First-principles data

formula	symmetry	theory	remark	highest zone-center phonon frequency [cm-1]
V2Se3	P-1	PET-OMat-S (machine-learned potential)	not the ground state; without LO-TO splitting	337
orthorhombic Lu₂ZrO₅	No. 63	PBEsol	without LO-TO splitting	711
hexagonal ordered Sc₂In₀.₅Al₀.₅	No. 187	MACE-MPA-0 (machine-learned potential)	without LO-TO splitting	262
ScZrS	P4/nmm	MACE-MPA-0 (machine-learned potential)	without LO-TO splitting	277
rhombohedral Ti₂Ir₃Sn₂	No. 160	PET-OMat-S (machine-learned potential)	without LO-TO splitting	247
Sc5Co4Sn	P4/mmm	MACE-MPA-0 (machine-learned potential)	without LO-TO splitting	269
hexagonal La₃RhPt₂Sn₃	No. 189	PBEsol	without LO-TO splitting	192
rhombohedral ordered Hg₀.₇₅Zn₀.₂₅Se₀.₅Te₀.₅	No. 160	Stillinger-Weber (force field)	without LO-TO splitting	295
cubic ScAgCuIn	No. 216	PBEsol	without LO-TO splitting	215
monoclinic Cs₄RuO₄	No. 12	MACE-MPA-0 (machine-learned potential)	without LO-TO splitting	593
rhombohedral SrIrZn₂	No. 166	PBEsol	without LO-TO splitting	211
orthorhombic Ni₂MoGe₃	No. 26	PBEsol	without LO-TO splitting	315
trigonal Cr₂SbTe₆	No. 162	PBEsol	not the ground state; without LO-TO splitting	233
hexagonal Ca₃Pt₂In₃	No. 189	PBEsol	without LO-TO splitting	219
InAl3N2P2	P3m1	PET-MAD-S 1.6 (machine-learned potential)	without LO-TO splitting	688
HfZrCN	P3m1	PBEsol	without LO-TO splitting	692